Simulation summary

With r2SCAN, we obtain for monoclinic Bi2MgRhO6 (#14) a Mg quadrupolar coupling magnitude of 3.18 MHz, a highest ν_NQR(Mg) of 0.854 MHz, a principal component of the electric field gradient at the rhodium site of -3.44 ×10²¹ V/m² and a Rh-site field-gradient asymmetry parameter of 0.82. With r2SCAN, we obtain for orthorhombic SrAg2AsS4 (#23) a S quadrupolar coupling magnitude of 23.0 MHz and a highest ν_NQR(S) of 12.1 MHz. With r2SCAN+U, we obtain for tetragonal NiHfAsO6 (#102) a Hf quadrupolar coupling magnitude of 1407 MHz, a highest ν_NQR(Hf) of 301 MHz, a principal component of the electric field gradient at the arsenic site of 4.61 ×10²¹ V/m², an As-site field-gradient asymmetry parameter of 0.75, an As quadrupolar coupling magnitude of 34.7 MHz and a highest ν_NQR(As) of 18.9 MHz. With r2SCAN, we obtain for cubic Mg3Al2 (#213) an Al quadrupolar coupling magnitude of 0.573 MHz and a highest ν_NQR(Al) of 0.172 MHz. Calculations on tetragonal Nb4MnSi3 (#140) with r2SCAN yield a Mn quadrupolar coupling magnitude of 37.8 MHz and a highest ν_NQR(Mn) of 11.2 MHz. With r2SCAN, we obtain for orthorhombic CaPd (#63) a Pd quadrupolar coupling magnitude of 79.3 MHz and a highest ν_NQR(Pd) of 22.2 MHz. With r2SCAN, we obtain for tetragonal BaHfN2 (#129) a Hf quadrupolar coupling magnitude of 580 MHz and a highest ν_NQR(Hf) of 124 MHz. Calculations on orthorhombic NaYb2TaO6 (#31) with r2SCAN yield a Ta quadrupolar coupling magnitude of 1614 MHz and a highest ν_NQR(Ta) of 344 MHz.